Computed values

monoclinic (P21/c) Hf0.5Zr0.5O2 with Y on 9.38% of the cation sites and P on 9.38% of the cation sites, stress-free, one quasi-random Hf13Zr13Y3P3O64 cell
functional: DFT (LDA)
remark: not checked against measurements; a more distorted form of the stress-free monoclinic phase is lower
shortest edge of the pseudocubic cell: 5.044 Å
middle edge of the pseudocubic cell: 5.137 Å
longest edge of the pseudocubic cell: 5.272 Å

polar orthorhombic (Pca21) ZrO2 with Y on 6.25% of the cation sites and Ta on 6.25% of the cation sites, clamped to the polar phase's (001) plane at -2% biaxial strain, in its own lowest orientation, one quasi-random Zr28Y2Ta2O64 cell
functional: DFT-PBEsol
remark: not checked against measurements
shortest edge of the pseudocubic cell: 4.957 Å
middle edge of the pseudocubic cell: 5.155 Å
longest edge of the pseudocubic cell: 5.279 Å

antipolar orthorhombic (Pbca) HfO2 with Ce on 12.5% of the cation sites, with the dopants filling adjacent cation planes in turn, normal to the polar phase's a axis, variable-cell relaxation to zero stress, Hf28Ce4O64 supercell
functional: DFT-PBEsol
shortest edge of the pseudocubic cell: 5.048 Å
middle edge of the pseudocubic cell: 5.091 Å
longest edge of the pseudocubic cell: 5.261 Å

Sc-doped antipolar orthorhombic Pbca Hf0.5Zr0.5O2 with 6.25% Sc on the cation sites and 1.56% charge-compensating O vacancies on the O sites, epitaxial constraint: polar phase (001), biaxial strain +1%, orientation of lowest energy for this phase, 1 SQS, Hf15Zr15Sc2O63
functional: DFT (LDA)
remark: not checked against measurements
shortest edge of the pseudocubic cell: 4.936 Å
middle edge of the pseudocubic cell: 5.046 Å
longest edge of the pseudocubic cell: 5.239 Å

gadolinium-doped HfO2, monoclinic P21/c polymorph, 6.25% cation-site substitution, 1.56% of O sites vacant as compensation, epitaxial constraint: polar phase (001), biaxial strain -1%, orientation of lowest energy for this phase, 1 SQS, Hf30Gd2O63
functional: DFT-PBEsol
remark: not checked against measurements
shortest edge of the pseudocubic cell: 4.986 Å
middle edge of the pseudocubic cell: 5.194 Å
longest edge of the pseudocubic cell: 5.336 Å

tetragonal (P42/nmc) ZrO2 with La on 12.5% of the cation sites, Ti on 6.25% of the cation sites and compensating vacancies on 3.12% of the O sites, stress-free, one quasi-random Zr26La4Ti2O62 cell
functional: DFT-PBEsol
remark: not checked against measurements; the tetragonal cell is distorted, and is tetragonal only on average
shortest edge of the pseudocubic cell: 5.133 Å
middle edge of the pseudocubic cell: 5.168 Å
longest edge of the pseudocubic cell: 5.177 Å

beryllium-doped ZrO2, monoclinic P21/c polymorph, 3.12% cation-site substitution, 1.56% of O sites vacant as compensation, epitaxial constraint: polar phase (001), biaxial strain -2%, orientation of lowest energy for this phase, 1 SQS, Zr31BeO63
functional: DFT (r2SCAN)
remark: not checked against measurements
shortest edge of the pseudocubic cell: 4.987 Å
middle edge of the pseudocubic cell: 5.180 Å
longest edge of the pseudocubic cell: 5.392 Å

(V, N)-codoped HfO2 in the antipolar Pbca structure (12.5% cation and 6.25% anion substitution, respectively), fully relaxed Hf28V4O60N4 supercell, one special quasi-random structure
functional: DFT (r2SCAN)
remark: not checked against measurements
shortest edge of the pseudocubic cell: 4.967 Å
middle edge of the pseudocubic cell: 5.042 Å
longest edge of the pseudocubic cell: 5.193 Å

tetragonal P42/nmc ZrO2 with Te substituting 12.5% of the cations, fully relaxed Zr28Te4O64 supercell, one special quasi-random structure
functional: DFT (r2SCAN)
remark: not checked against measurements; the tetragonal cell has distorted in this method
shortest edge of the pseudocubic cell: 5.147 Å
middle edge of the pseudocubic cell: 5.157 Å
longest edge of the pseudocubic cell: 5.296 Å

gadolinium-doped Hf0.25Zr0.75O2, monoclinic P21/c polymorph, 12.5% cation-site substitution, 3.12% of O sites vacant as compensation, fully relaxed Zr21Hf7Gd4O62 supercell, one special quasi-random structure
functional: r²SCAN+rVV10
remark: not checked against measurements
shortest edge of the pseudocubic cell: 5.175 Å
middle edge of the pseudocubic cell: 5.239 Å
longest edge of the pseudocubic cell: 5.324 Å

P42/nmc tetragonal HfO2, Pr on 6.25% of cation sites, compensating O vacancies on 1.56% of O sites, fully relaxed Hf30Pr2O63 supercell, one special quasi-random structure
functional: r²SCAN+rVV10
remark: not checked against measurements; the tetragonal cell is distorted, and is tetragonal only on average
shortest edge of the pseudocubic cell: 5.093 Å
middle edge of the pseudocubic cell: 5.099 Å
longest edge of the pseudocubic cell: 5.186 Å

tetragonal P42/nmc Hf0.5Zr0.5O2 with Si substituting 6.25% of the cations, epitaxial constraint: polar phase (001), biaxial strain +2%, orientation of lowest energy for this phase, 1 SQS, Hf15Zr15Si2O64
functional: DFT-PBEsol
remark: not checked against measurements; the tetragonal cell is distorted, and is tetragonal only on average
shortest edge of the pseudocubic cell: 5.006 Å
middle edge of the pseudocubic cell: 5.118 Å
longest edge of the pseudocubic cell: 5.388 Å

antipolar orthorhombic (Pbca) Hf0.5Zr0.5O2 with Sc on 12.5% of the cation sites and compensating vacancies on 3.12% of the O sites, stress-free, one quasi-random Hf14Zr14Sc4O62 cell
functional: DFT (r2SCAN)
remark: not checked against measurements
shortest edge of the pseudocubic cell: 5.037 Å
middle edge of the pseudocubic cell: 5.107 Å
longest edge of the pseudocubic cell: 5.213 Å

tetragonal P42/nmc HfO2 with La and Mo substituting 6.25% and 3.12% of the cations, respectively, fully relaxed Hf29La2MoO64 supercell, one special quasi-random structure
functional: DFT (r2SCAN)
remark: not checked against measurements; the tetragonal cell is distorted, and is tetragonal only on average
shortest edge of the pseudocubic cell: 5.115 Å
middle edge of the pseudocubic cell: 5.127 Å
longest edge of the pseudocubic cell: 5.229 Å

barium-doped ZrO2, monoclinic P21/c polymorph, 6.25% cation-site substitution, 3.12% of O sites vacant as compensation, fully relaxed Zr30Ba2O62 supercell, one special quasi-random structure
functional: r²SCAN+rVV10
remark: not checked against measurements
shortest edge of the pseudocubic cell: 5.109 Å
middle edge of the pseudocubic cell: 5.293 Å
longest edge of the pseudocubic cell: 5.296 Å

tetragonal (P42/nmc) ZrO2 with N on 1.56% of the anion sites and F on 1.56% of the anion sites, variable-cell relaxation to zero stress, Zr32O62NF supercell
functional: DFT-PBEsol
remark: not checked against measurements
shortest edge of the pseudocubic cell: 5.074 Å
middle edge of the pseudocubic cell: 5.074 Å
longest edge of the pseudocubic cell: 5.181 Å

sub-stoichiometric tetragonal HfO2 (P42/nmc) with 1.56% uncompensated vacancies on O sites, coherent with the polar phase's (111) plane at +2% biaxial strain, in its own energetically preferred orientation, Hf32O63 simulation cell
functional: DFT (r2SCAN)
remark: not checked against measurements; the tetragonal cell is distorted, and is tetragonal only on average
shortest edge of the pseudocubic cell: 5.086 Å
middle edge of the pseudocubic cell: 5.088 Å
longest edge of the pseudocubic cell: 5.222 Å

P42/nmc tetragonal HfO2, Sc on 6.25% of cation sites, compensating O vacancies on 1.56% of O sites, epitaxial constraint: polar phase (001), biaxial strain 0%, orientation of lowest energy for this phase, 1 SQS, Hf30Sc2O63
functional: DFT-PBEsol
remark: not checked against measurements; the tetragonal cell is distorted, and is tetragonal only on average
shortest edge of the pseudocubic cell: 5.017 Å
middle edge of the pseudocubic cell: 5.074 Å
longest edge of the pseudocubic cell: 5.221 Å

Si:HfO2 in the antipolar Pbca phase, 6.25 cation% Si, epitaxial constraint: polar phase (111), biaxial strain 0%, orientation of lowest energy for this phase, 1 SQS, Hf30Si2O64
functional: r²SCAN+rVV10
remark: not checked against measurements
shortest edge of the pseudocubic cell: 4.988 Å
middle edge of the pseudocubic cell: 5.033 Å
longest edge of the pseudocubic cell: 5.203 Å

P21/c-phase ZrO2 with 3.12% of cation sites Y, 3.12% of cation sites Ga and 1.56% of O sites vacant to compensate charge, fully relaxed Zr30YGaO63 supercell, one special quasi-random structure
functional: DFT (r2SCAN)
remark: not checked against measurements
shortest edge of the pseudocubic cell: 5.164 Å
middle edge of the pseudocubic cell: 5.215 Å
longest edge of the pseudocubic cell: 5.343 Å

tetragonal (P42/nmc) ZrO2 with Mg on 6.25% of the cation sites and compensating vacancies on 3.12% of the O sites, clamped to the polar phase's (111) plane at -2% biaxial strain, in its own lowest orientation, one quasi-random Zr30Mg2O62 cell
functional: DFT (r2SCAN)
remark: not checked against measurements
shortest edge of the pseudocubic cell: 5.087 Å
middle edge of the pseudocubic cell: 5.095 Å
longest edge of the pseudocubic cell: 5.175 Å

Gd-substituted polar orthorhombic ZrO2 with Gd on 6.25% of cation sites and 1.56% of the O sites vacant to compensate it, epitaxial constraint: polar phase (111), biaxial strain -2%, orientation of lowest energy for this phase, 1 SQS, Zr30Gd2O63
functional: r²SCAN+rVV10
remark: not checked against measurements; the best-oriented polar phase is strongly distorted
shortest edge of the pseudocubic cell: 5.086 Å
middle edge of the pseudocubic cell: 5.133 Å
longest edge of the pseudocubic cell: 5.192 Å

monoclinic (P21/c) Hf0.5Zr0.5O2 with Ca on 6.25% of the cation sites and compensating vacancies on 3.12% of the O sites, stress-free, one quasi-random Hf15Zr15Ca2O62 cell
functional: DFT (r2SCAN)
remark: not checked against measurements
shortest edge of the pseudocubic cell: 5.148 Å
middle edge of the pseudocubic cell: 5.221 Å
longest edge of the pseudocubic cell: 5.322 Å

Hf0.5Zr0.5O2, tetragonal, S.G. P42/nmc, epitaxial constraint: polar phase (001), biaxial strain 0%, orientation of lowest energy for this phase, 1 SQS, Hf16Zr16O64
functional: DFT-PBEsol
remark: not checked against measurements
shortest edge of the pseudocubic cell: 5.034 Å
middle edge of the pseudocubic cell: 5.054 Å
longest edge of the pseudocubic cell: 5.242 Å